Computed values

According to DFT-r2SCAN, GaSc3O6 in R3 (-2% biaxial strain in the (0001) plane) has a hole mass (harmonic mean over directions) of 2.373 m_e, an energy relative to the unstrained cell of 11.58 meV/atom and a mean in-plane stress, positive in tension of -8.094 GPa.

According to r²SCAN+rVV10, hexagonal AlB3N2P2 in P-6m2 has a hole mass (harmonic mean over directions) of 0.220 m_e.

According to DFT-PBE, sulvanite copper niobium sulfide has a hole mass (harmonic mean over directions) of 0.833 m_e.

According to DFT-PBE, trigonal YGa2Al3N6 in P3m1 (ε_biax = +1% in the (11-20) plane) (remark: doubtful) has a hole mass (harmonic mean over directions) of 0.559 m_e.

At the DFT-PBEsol level, tetragonal lutetium tantalate (LuTaO4) in P-4m2 shows a hole mass (harmonic mean over directions) of 1.311 m_e.

According to DFT-r2SCAN, Y2Zr2O7 in Fd-3m (-2.4% biaxial strain in the (001) plane, other dimensions held) (remark: doubtful) has a hole mass (harmonic mean over directions) of 0.849 m_e.

According to DFT-PBE, monoclinic tantalum pentoxide (Ta2O5) in C2/m (ε_biax = +1% in the (100) plane) has a hole mass (harmonic mean over directions) of 1.316 m_e, an energy relative to the unstrained cell of 1.259 meV/atom and a mean in-plane stress, positive in tension of 1.261 GPa.

According to DFT-PBE, tetragonal bismuth niobate (BiNbO4) in P-4m2 has a hole mass (harmonic mean over directions) of 0.678 m_e.